Sc5Sn3As in P63/mcm
functional: r²SCAN
d_NN(Sc–As): 2.65 Å
d_NN(Sc–Sn): 3.01 Å

CaPt2B2C in I4/mmm
functional: r²SCAN
d_NN(B–C): 1.46 Å
d_NN(Pt–B): 2.25 Å
d_NN(Ca–C): 2.70 Å

HfTi3As4 in P3m1
functional: r²SCAN
L* value: 73
CIE 1976 a* coordinate: 1
b*: 4
CIELAB chroma: 4

La2RuPt3Si4 in P-4m2
functional: r²SCAN
interband part of Im ε(ω) at a photon energy of 0.5 eV: 30
interband part of Im ε(ω) at a photon energy of 0.75 eV: 33
interband part of Im ε(ω) at a photon energy of 1 eV: 34
interband part of Im ε(ω) at a photon energy of 1.25 eV: 26
interband part of Im ε(ω) at a photon energy of 1.5 eV: 20
interband part of Im ε(ω) at a photon energy of 2 eV: 15